{"compound": "half-Heusler ZrPdPb", "method": "r2SCAN+rVV10", "net magnetic moment [μB/atom]": 0.00}
{"compound": "La₃ThN₄", "space_group": "R3̄m, no. 166", "method": "PBE", "net magnetic moment [μB/atom]": 0.00}
{"compound": "AcGaGe", "space_group": "Imma, no. 74", "method": "r2SCAN", "net magnetic moment [μB/atom]": 0.00}
{"compound": "LaNiBC", "space_group": "P4/nmm, no. 129", "method": "r2SCAN", "net magnetic moment [μB/atom]": 0.00}
{"compound": "Mn₂NiGe₂", "space_group": "P6̄m2, no. 187", "method": "r2SCAN", "net magnetic moment [μB/atom]": 0.00}
{"compound": "PuCoSb₂", "space_group": "P4/nmm, no. 129", "method": "r2SCAN", "net magnetic moment [μB/atom]": 0.00}
{"compound": "RhCu₇", "space_group": "Fm3̄m, no. 225", "method": "r2SCAN", "net magnetic moment [μB/atom]": 0.00}
{"compound": "rocksalt ThN", "method": "r2SCAN", "net magnetic moment [μB/atom]": 0.00}
{"compound": "β-Ag₂CdI₄", "space_group": "I4̄, no. 82", "method": "r2SCAN+rVV10", "net magnetic moment [μB/atom]": 0.00}
{"compound": "SrPbF₄", "space_group": "P4/nmm, no. 129", "method": "r2SCAN+rVV10", "net magnetic moment [μB/atom]": 0.00}
{"compound": "LaLuAl₂O₆", "space_group": "Pmn2₁, no. 31", "method": "r2SCAN+rVV10", "net magnetic moment [μB/atom]": 0.00}
{"compound": "K₃LuSi₂O₇", "space_group": "P6₃/mmc, no. 194", "method": "r2SCAN", "net magnetic moment [μB/atom]": 0.00}
{"compound": "TaVO5", "space_group": "P4/nmm", "method": "r2SCAN", "net magnetic moment [μB/atom]": 0.00}
{"compound": "Ti₄Cd₅N₃", "space_group": "R3m, no. 160", "method": "r2SCAN", "net magnetic moment [μB/atom]": 0.00}
{"compound": "Li3SbS4", "space_group": "P-43m", "method": "r2SCAN+rVV10", "net magnetic moment [μB/atom]": 0.00}
{"compound": "La₂MgNiO₆", "space_group": "R3̄, no. 148", "method": "r2SCAN+U", "net magnetic moment [μB/atom]": 0.00}